1. cubic Al5La3S12 (Ia-3d): r2SCAN meta-GGA bulk modulus B0 80 GPa
2. orthorhombic Ga3Sc4Si (Pmm2): r2SCAN meta-GGA bulk modulus B0 89 GPa